{"compound": "amorphous Ga2O3", "system": "Ga atom (bonded to 5 O; 3.67 Å from the defect) at an O vacancy (charge 0; the missing O was bonded to 2 Ga; nearest metals Ga at 1.3 Å, Ga at 1.6 Å, Ga at 3.0 Å, Ga at 3.5 Å and Ga at 3.7 Å)", "method": "r²SCAN", "remark": "such values missed their lab check; a learned potential made the glass; includes a lasting rearrangement of the glass", "⁷¹Ga C_Q [MHz]": 18.3, "electric field gradient asymmetry parameter": 0.81}